Q: What does r2SCAN give for the (100) surface of SrAgAl6 [P4/mmm] (ending in SrAgAl2 over 4 Al)?
A: The work function is 3.65 eV.

Q: What does r2SCAN give for the (100) surface of MnIr5Al4 [P4/mmm] (ending in Mn0.5Al1.5 (out of MnAl4) over 5 Ir)?
A: The work function is 3.94 eV.

Task: estimate the r2SCAN result for a (0001)-oriented surface of hexagonal ScZn2 [P6_3/mmc] (terminated by a half layer of Sc, with 3 Zn beneath).
Answer: work function 3.06 eV

Q: What does r2SCAN give for a (110)-oriented surface of tetragonal Sc3AgN [I4/mcm] (Sc-terminated, with Sc2N2 beneath)?
A: The work function is 3.08 eV.

Q: What does r2SCAN give for the (010) surface of SrCo2Sn8 [Cccm] (ending in half a plane of Sn over 2 Sn and Sn)?
A: The work function is 4.29 eV.

Task: estimate the r2SCAN+rVV10 result for the (10-11) surface of InGeTe2 [R-3m] (ending in In over Te).
Answer: work function 4.23 eV

Task: estimate the r2SCAN+rVV10 result for a (001)-oriented surface of orthorhombic Ag2GaSbTe4 [Fmm2] (terminated by a half layer of Ag, with 2 Te beneath).
Answer: work function 4.48 eV

Task: estimate the r2SCAN+rVV10 result for a (11-2)-oriented surface of monoclinic La6Ge2Te3Se [C2/m] (La6Ge2Te3Se-terminated, with La6Ge2Te3Se beneath).
Answer: work function 3.01 eV

Q: What does r2SCAN give for a (10-11)-oriented surface of hexagonal CsK2 [P6_3/mmc] (Cs-terminated, with 2 K beneath)?
A: The work function is 2.09 eV.

Task: estimate the r2SCAN result for a (001)-oriented surface of monoclinic Ca2PdCu [P2_1/m] (Ca-terminated, with Cu beneath).
Answer: work function 2.42 eV

Q: What does r2SCAN give for a (100)-oriented surface of tetragonal Mn5Sn7 [I4mm] (terminated by a half layer of Mn, with a half layer of Sn and Mn3Sn3 beneath)?
A: The work function is 4.32 eV.

Q: What does r2SCAN give for a (001)-oriented surface of triclinic Rh3Ga5 [P-1] (RhGa-terminated, with RhGa beneath)?
A: The work function is 4.62 eV.

Task: estimate the r2SCAN result for the (001) surface of Sc3RhC4 [C2/m] (ending in Sc over Rh).
Answer: work function 3.41 eV

Q: What does r2SCAN give for a (10-10)-oriented surface of hexagonal V6Ga5 [P6_3/mmc] (terminated by 2 Ga, with 2 V beneath)?
A: The work function is 4.75 eV.

Task: estimate the r2SCAN result for a (110)-oriented surface of cubic Nb6Ni16Si7 [Fm-3m] (Nb2Ni8Si3-terminated, with 2 Ni beneath).
Answer: work function 4.60 eV

Q: What does r2SCAN give for a (100)-oriented surface of orthorhombic TaV2C [Cmcm] (TaV2C-terminated, with TaV2C beneath)?
A: The work function is 3.68 eV.

Task: estimate the r2SCAN result for a (110)-oriented surface of tetragonal BaPt4Si4 [I4/m] (Pt-terminated, with Si beneath).
Answer: work function 5.15 eV

Task: estimate the r2SCAN+rVV10 result for a (105)-oriented surface of orthorhombic Y2CoC [Immm] (Y-terminated, with CoC beneath).
Answer: work function 3.20 eV

Q: What does r2SCAN give for a (001)-oriented surface of monoclinic Ti3Ni4P4 [Pm] (terminated by a half layer of P, with Ni, Ni, P and Ti beneath)?
A: The work function is 4.85 eV.

Q: What does r2SCAN give for a (001)-oriented surface of tetragonal TiPd2 [I4/mmm] (Pd-terminated, with Ti beneath)?
A: The work function is 4.60 eV.

Q: What does r2SCAN give for a (100)-oriented surface of tetragonal Sc3CoIn2 [P4/mmm] (terminated by a half layer of Sc, with CoIn2 beneath)?
A: The work function is 3.14 eV.

Task: estimate the r2SCAN result for a (101)-oriented surface of tetragonal BaAgSn3 [I4mm] (terminated by a half layer of Ba, with Sn and Sn beneath).
Answer: work function 2.92 eV

Task: estimate the r2SCAN result for a (101)-oriented surface of tetragonal Ca5InAl2 [I4/mcm] (Al-terminated, with Ca and Ca beneath).
Answer: work function 3.26 eV

Task: estimate the r2SCAN result for a (101)-oriented surface of tetragonal Ta3PdCu [I4mm] (Ta-terminated, with Pd beneath).
Answer: work function 3.80 eV